At the PBEsol+DMFT level, Sr3Cu2Fe2O5S2 (No. 139) shows a calculated bandgap energy of 1.69 eV.